Within HSE06//r²SCAN+rVV10, one Sb atom adsorbed on the bare (0001) surface of α-Al2O3 (remark: the same calculation in r2SCAN+rVV10 missed its lab check on barriers) is found to have a hopping diffusion barrier in the easiest direction of 0.571 eV.

Magnesium-site lithium adjacent to magnesium-site gallium (Li_Mg–Ga_Mg) in MgO (No. 225) (charge 0, atom: O with 1 Ga at 1.99 Å, 4 Mg at 2.06 to 2.17 Å and 1 Li at 2.19 Å, 2.0 Å from the defect) was studied in r2SCAN meta-GGA, where its Bader charge of O (ground state) equals -1.57 e and its change in the Bader charge of O (from the perfect crystal) equals 0.10 e.

Within r²SCAN+rVV10 on r²SCAN geometries, Mg_i in amorphous Zn2SiO4 (q = +2, cell-to-cell mean) (remark: not checked against measurements; a learned potential made the glass) is found to have a barrier to migrate 10 Å from its lowest site of 1.98 eV.

Within LAK on r²SCAN geometries, an O atom (bonded to 2 In and 2 Zn; 3.81 Å from the defect) at interstitial H (charge +1; as a hydroxyl; nearest metals In at 2.4 Å, Zn at 2.6 Å, In at 2.6 Å, In at 2.9 Å and Ga at 3.0 Å) in In-Ga-Zn oxide (amorphous, 3:1:1 metal atomic ratio) (remark: such values missed their lab check; a learned potential made the glass) is found to have a quadrupole coupling C_Q of ¹⁷O of 3.02 MHz.

Within harmonic transition-state theory on optB88-vdW//rev-vdW-DF2, the surface reaction IrCl3* → IrCl2* + Cl* over IrSi(011), Si-terminated, axes b < a < c, with a preadsorbed Si density of 7.6 per nm² (simulation cell of 1.57 nm² in the surface plane) (remark: the same calculation in rev-vdW-DF2 missed its lab check on clean surfaces' barriers; no saddle, as the path falls straight to the products; may be too fast, as any rise to the separated fragments isn't counted) is found to have a log10 of the reaction probability per collision from the gas (300 °C) of 0.0.

Within rev-vdW-DF2, the band of the antisymmetric N-H stretch of NH2 bonded to Hf (3 modes per cell) at the reacting site before the step N-H* + N-Hf(NH2)3* → (N)2Hf(NH2)2* + NH3 (earlier: HfCl4 binds at N-H and loses Cl as HCl, then NH3 replaces the grafted group's Cl with NH2, releasing HCl (three times)) on (0001) surface of β-Si3N4 bearing 6.0 NH2 and 6.0 NH per square nanometer (lateral cell size 1.5 nm²) is found to have a mean length of the stretching bonds of 1.023 Å.

Zr(NEtMe)4 adsorbed on 4H-SiC(0001), with one H on each top Si atom (not dissociated, surface concentration 0.64E14 cm-2) was studied in r²SCAN+rVV10, where its net Bader charge on the adsorbate equals -0.02 e and its vacuum level shift on adsorption equals -0.01 eV.

Within ωB97M-V//ωB97X-D3(BJ), the entrance-channel complex of the gas-phase In(NH2)2Cl + NH3 → In(NH2)3 + HCl protolysis (S = 0) (remark: not checked against measurements) is found to have an enthalpy at 298 K relative to the separated reactants of -86.9 kJ/mol.